Simulation summary

LiBiS2 [Pnnm]
functional: r²SCAN+rVV10
total magnetic moment per atom: 0.00 μB/atom

orthorhombic TaNb5WBi [Pmm2, orthorhombic]
functional: r²SCAN
formation energy: 0.01 eV/atom

cubic Fe2CoPd [Fm-3m, cubic]
functional: r²SCAN
crystallographic density Dx: 8.97 g/cm3
energy relative to competing phases: 170 meV/atom
cohesive energy per atom: 4.55 eV/atom
N(EF): 1.28 per eV per atom

tetragonal Mn4NiIrAs [P4/mmm, tetragonal]
functional: r²SCAN
maximum on-site magnetic moment: 3.78 Bohr magnetons
magnetization: 0.00 T
Fermi-level spin polarization magnitude: 0.00 %
energy advantage of parallel spin alignment over the best alternative arrangement: -74 meV per magnetic atom

Cs9(CN)2I7 [C2/m]
functional: r²SCAN
bulk modulus B: 12 GPa

RuNbO5 [P4/nmm]
functional: r²SCAN+rVV10
remark: the magnetic order is undecided
total magnetic moment per atom: 0.13 μB/atom

Ta5NbC4 [C2/m]
functional: r²SCAN
total magnetic moment per atom: 0.00 μB/atom

orthorhombic Ba4MgScRuMoO12 [Pmmn, orthorhombic]
functional: r²SCAN+U+rVV10
maximum on-site magnetic moment: 1.51 Bohr magnetons
magnetization: 0.00 T
energy advantage of parallel spin alignment over the best alternative arrangement: -30 meV per magnetic atom

LaMnFeCrN4 [P21/c]
functional: r²SCAN
total magnetic moment per atom: 0.00 μB/atom

trigonal Nb3Rh2As2 [P-3, trigonal]
functional: r²SCAN+rVV10
remark: the magnetic order is undecided
maximum on-site magnetic moment: 0.12 Bohr magnetons
magnetization: 0.01 T
Fermi-level spin polarization magnitude: 2 %
energy advantage of parallel spin alignment over the best alternative arrangement: 1 meV per magnetic atom

TaNbGa2As6 [Cm], no spin
functional: r²SCAN+rVV10
formation energy: -0.31 eV/atom

trigonal AcThPO2 [P3m1, trigonal]
functional: HSE06
theoretical band-gap energy: 2.17 eV